Simulation summary

At the PET-MAD-S 1.6 (machine-learned potential) level, Sc4ZrN5 (space group I4/m) (+1% biaxial strain in the (100) plane) shows an energy relative to the unstrained cell of 3.308 meV/atom and a mean in-plane stress, positive in tension of 4.576 GPa.
According to mBJ, WMoSSe3 (space group Pm) has a calculated band gap of 1.06 eV.
According to PET-OMAD-S (machine-learned potential), CGe3Si6 (space group R3m) has an elastic constant C44 of 44.96 GPa, a Poisson's ratio (Hill average) of 0.271, a Vickers hardness (empirical estimate) of 7.358 GPa, a longitudinal speed of sound in a polycrystal of 6.609 km/s, a transverse speed of sound in a polycrystal of 3.706 km/s and an elastic Debye temperature of 463.1 K.
At the BLYP+D3(BJ) level, C16H48Ge4Ga2P2 (space group P-1) (remark: doubtful) shows a hole mass (harmonic mean over directions) of 4.308 m_e.
According to EAM (force field), Al3Ti4 (space group P6/mmm) (remark: doubtful: it relaxed to a cell whose proportions differ from the given one's by over 8%) has a volume of 16.8 Å³ per atom.
According to SG4, PPbPt5 (space group P4/mmm) ((110) plane strained biaxially by -1.2%) has a volume of 15.8 Å³ per atom.
According to PET-OMat-S (machine-learned potential), elpasolite Cl6Cs2NaYb ((001) plane strained biaxially by -1.2%) has an energy relative to the unstrained cell of 1.155 meV/atom and a mean in-plane stress, positive in tension of -0.508 GPa.
According to rev-vdW-DF2, PdS2I6 (space group P-1) has a volume of 34.7 Å³ per atom.
According to r²SCAN, SrLi2Ni (space group Cmcm) has a density of 2.969 g/cm³, a mean distance to the nearest neighbour of 2.733 Å, a lattice constant a of 4.156 Å, a lattice constant b of 10.78 Å, a lattice constant c of 7.998 Å and a mean distance from the Ni site to its 6 nearest neighbours of 2.643 Å.
According to MACE-MPA-0 (machine-learned potential), NiScW (space group Imma) has a formation energy of -0.12 eV per atom.
According to HSE, Cu3Nb (space group Fm-3m) has a calculated band gap of 0.00 eV.
According to BLYP, V2Sn (space group I4/mmm) (+1.5% biaxial strain in the (001) plane) has a density of states within about 0.2 eV of the Fermi level of 0.679 states/eV per atom and a mean Fermi velocity of 3.058 10⁵ m/s.
According to DFT-LDA, RhSi2 (space group Fm-3m) (on the lattice of RhGe2) has a density of states within about 0.2 eV of the Fermi level of 0.388 states/eV per atom and a mean Fermi velocity of 7.377 10⁵ m/s.
At the r²SCAN level, Li2MgNa2Te4Zn (space group Cm) (+3.6% axial strain along [010] at fixed cross-section) shows a calculated band gap of 1.52 eV.
According to GGA-PBEsol, Cd4PbS3Te2 (space group I4/mmm) has a formation energy of -0.38 eV per atom.
At the DFT-LDA level, Al2NbO8Ta (space group Cm) (remark: doubtful: it includes the strain energy of another functional's geometry) shows a formation energy of -3.24 eV per atom.
At the r²SCAN level, wurtzite InSb (space group P63mc) (+2.4% uniaxial strain along [0001], other dimensions held) shows an energy relative to the unstrained cell of 5.039 meV/atom and a uniaxial stress, positive in tension of 1.939 GPa.
At the r²SCAN level, Cu8W (space group I4/mmm) shows a volume of 12.1 Å³ per atom.
According to PET-OMat-S (machine-learned potential), PbZr2 (space group I4/mcm) (remark: without LO-TO splitting) has a highest zone-center phonon of 218 cm⁻¹.
At the PET-OMAD-S (machine-learned potential) level, B3V2Zr2 (space group C2/m) shows a volume of 13.4 Å³ per atom.
According to PBEsol+SOC, NiPdPt10 (space group P2/m) has a calculated band gap of 0.00 eV.
At the GW (G0W0 from HSE06) level, ordered Ba0.5Sr0.5O2 (space group C2/m) (pressure: 12 GPa) shows a calculated band gap of 5.05 eV.
At the GGA-PBEsol level, ordered LiCd0.5Mg0.5 (space group F-43m) shows a density of 3.332 g/cm³, a mean distance to the nearest neighbour of 2.900 Å, a lattice constant a of 6.696 Å and a mean distance from the Mg site to its 8 nearest neighbours of 2.900 Å.
At the r²SCAN+SOC level, Ca2InPt2 (space group C2/c) ((100) plane strained biaxially by +0.5%) shows a density of states within about 0.2 eV of the Fermi level of 0.337 states/eV per atom.